Simulation summary

Pd5ScAs(113) surface in P4/mmm, No. 123 by r2SCAN meta-GGA => workfunction 4.68 eV
Bi2O3 (bismuth oxide) in C2/c, No. 15 by r2SCAN+rVV10 => modulus of rigidity 28 GPa, elastic modulus 68 GPa; vs observed: Bi2O3 (β (tetragonal)): Young's modulus 90 GPa (490 nm film on fused quartz, (021) oriented, nanoindentation)
MgNiMnF6 in P42nm, temperature: 300 by Boltzmann equation in r2SCAN+U => mean fractional linewidth ⟨Γ/ω⟩ at T = 300 K from the r2SCAN+U phonon Boltzmann equation 1.88 %, κ_C/(κ_P + κ_C) at T = 300 K (r2SCAN+U phonon BTE) 7.56 %
Pb2TiO6 in Pbcn, temperature: 300, grain: 50 by Boltzmann equation in PET-MAD, on a structure that the potential relaxed and DFT didn't => off-diagonal fraction κ_OD/κ_L at 300 K (phonon Boltzmann transport, MLFF) 11.85 %, relative contribution of four-phonon processes to the scattering of heat-carrying modes at 300 K, from the Boltzmann transport equation with a machine-learned potential 5.0 %, mean free path above which phonons carry half of the heat at 300 K (Boltzmann transport, machine-learned potential) 33.4 nm, lattice thermal conductivity κ_a at 300 K (Boltzmann transport, ML potential) 4.85 W/m·K, bb component of the lattice thermal conductivity tensor at 300 K (BTE with MLIP force constants) 3.21 W/m·K, phonon thermal conductivity along the c axis at 300 K from the BTE with an ML potential 4.95 W/m·K
IrSc2Ba3O9 in P-3m1, No. 164 by r2SCAN meta-GGA => atomic volume 14.5 Å^3/atom
GaAlSe3 in R3m by r2SCAN+rVV10 => atomic volume 22.8 Å^3/atom
CuLiNaAsSe2S2 in C2, No. 5, temperature: 300 by Boltzmann equation in PET-MAD, on a structure that the potential relaxed and DFT didn't => off-diagonal fraction κ_OD/κ_L at 300 K (phonon Boltzmann transport, MLFF) 11.59 %, relative contribution of four-phonon processes to the scattering of heat-carrying modes at 300 K, from the Boltzmann transport equation with a machine-learned potential 17.4 %, mean free path above which phonons carry half of the heat at 300 K (Boltzmann transport, machine-learned potential) 25.4 nm, lattice thermal conductivity κ_a at 300 K (Boltzmann transport, ML potential) 1.70 W/m·K, bb component of the lattice thermal conductivity tensor at 300 K (BTE with MLIP force constants) 1.20 W/m·K, phonon thermal conductivity along the c axis at 300 K from the BTE with an ML potential 1.62 W/m·K
TaNaO2 in P6_3/mmc, No. 194 by r2SCAN meta-GGA => a-axis lattice thermal conductivity at 300 K (r2SCAN, phonon BTE) 65.13 W/m·K, lattice thermal conductivity along the b axis at 300 K (BTE, r2SCAN) 65.13 W/m·K, phonon thermal conductivity along the c axis at 300 K from r2SCAN Boltzmann transport calculations 5.60 W/m·K, thermal-conductivity-weighted median phonon mean free path at 300 K from r2SCAN BTE calculations 68.9 nm, mean κ_lat at 300 K with no phonon–isotope scattering (r2SCAN phonon BTE) 45.31 W/m·K, 4ph scattering rate Γ_4ph normalised by the total rate for heat-carrying modes at 300 K (BTE with r2SCAN force constants) 5.0 %
TlSbPo2 in P6_3/mmc, No. 194 by HSE06 hybrid DFT => computed band-gap energy 0.00 eV
YSiHBrF3 in P2/m, No. 10 by r2SCAN meta-GGA => computed Kane energy E_P of the lowest direct interband transition 5.19 eV
Sn2Cu2SrTe4 in Cm, No. 8 by r2SCAN+rVV10 => formation energy per atom -0.54 eV per atom
ZnHgPt in I4mm, No. 107 by r2SCAN+rVV10 => atomic volume 16.6 Å^3/atom
ReTa5Cs6OCl2F32(010) surface in P1, No. 1 by r2SCAN+rVV10 => specific surface energy 0.18 J m⁻²
CaSiTeO6 in P312, temperature: 300 by HSE06 hybrid DFT => maximum directional lattice thermal conductivity κ_lat at T = 300 K (BTE with HSE06 force constants) 17.60 W/m·K, HSE06-BTE average κ_lat at 300 K with no isotope scattering 14.03 W/m·K, Γ_4ph/Γ_total of heat-carrying modes (300 K, BTE, HSE06) 3.5 %, HSE06 BTE mean free path Λ_50 at 50% thermal conductivity accumulation at 300 K 44.1 nm, a-axis lattice thermal conductivity at 300 K (BTE, HSE06) 17.60 W/m·K, lattice thermal conductivity κ_b at 300 K from HSE06 BTE calculations 17.60 W/m·K
alpha-molybdenum diboride by r2SCAN, from the Fermi surface => mean intraband plasma frequency 8.46 eV
Ti3Mn5Ge2O20 in P2/c, No. 13 by r2SCAN+U => atomic volume 9.5 Å^3/atom
five-layer Aurivillius Ti5Bi4Sr2O18 in Aea2, No. 41 by r2SCAN+rVV10 => formation energy per atom -2.76 eV per atom
Ti2Zr2LaBa3N8 in Cm, No. 8 by r2SCAN+rVV10 => reflectance difference between polarizations at 1550 nm 74 points
Al6Sb4Te3 in Cc, No. 9 by r2SCAN+rVV10 => formation energy per atom -0.35 eV per atom
OsRuReB6(102) surface in Pmn2_1, No. 31 by r2SCAN meta-GGA => specific surface energy 2.84 J m⁻²
CaV4O11 in C2/m, temperature: 300 by Boltzmann equation in the hybrid HSE06 => mean fractional phonon linewidth ⟨Γ/ω⟩ at T = 300 K from HSE06 8.3 %
TiMgN2 in Pnma, No. 62 by HSE06 hybrid DFT => atomic volume 11.3 Å^3/atom
LuLaTe2 in R-3m, No. 166 by r2SCAN+rVV10 => atomic volume 30.3 Å^3/atom
NiAs-type magnesium telluride(10-11) surface by DFT (PBEsol) => specific surface energy 0.48 J m⁻²
Mg3Na2F8(100) surface in C2/m, No. 12 by r2SCAN+rVV10 => valence band maximum below the vacuum level 7.16 eV
Li3Zr2TiRh3Sn2Ge in Imm2 by r2SCAN+rVV10 => K_0 142 GPa
brookite titanium dioxide, gap: HSE06, wavelength: 589, thickness: 500 by r2SCAN with independent particles and HSE06's gap => difference in optical absorption threshold between polarizations 0.32 eV, absorption coefficient at 589 nm 0.00 per μm, maximum theoretical power conversion efficiency (PCE) of a solar absorber layer 500 nm thick 0.0 %, independent-particle electronic dielectric constant 5.59, reciprocal dispersive power 18.8; vs observed: TiO2 (rutile, P42/mnm): electronic permittivity 7.37 (weighted mean over directions)
Al2AgAsTe2 in I-4m2, No. 119 by DD-r2SCANH with spin-orbit coupling => offset of the lowest direct gap above the band gap computed with DD-r²SCANH 0.00 eV
Cu3Al in P63/mmc, (0001) surface by r2SCAN meta-GGA => workfunction 4.89 eV
Ag2Te17 in C2, No. 5 by r2SCAN+rVV10 => modulus of rigidity 15 GPa, elastic modulus 38 GPa
SnSe2 (tin diselenide) in I-42d, No. 122 by r2SCANh => computed band-gap energy 2.29 eV; vs observed: SnSe2 (CdI2 type, P-3m1): band gap 0.97 eV (single crystal, 300 K, indirect, forbidden transitions, optical absorption edge)
CrMg7S8 in I4/mmm, No. 139, temperature: 300 by Boltzmann equation in PET-OMat, on a structure that the potential relaxed and DFT didn't => average phonon broadening relative to mode frequency at 300 K from the BTE with a machine-learning force field 2.41 %, relative contribution of four-phonon processes to the scattering of heat-carrying modes at 300 K, from the Boltzmann transport equation with a machine-learned potential 16.5 %, mean free path above which phonons carry half of the heat at 300 K (Boltzmann transport, machine-learned potential) 40.3 nm